Within rev-vdW-DF2, Pd9InSn2 (P-3m1) (remark: doubtful: it includes the strain energy of another functional's geometry) is found to have a Pd3Sn–Pd3In mixing energy (Pm-3m endmembers as reference) of 2.188 meV atom⁻¹.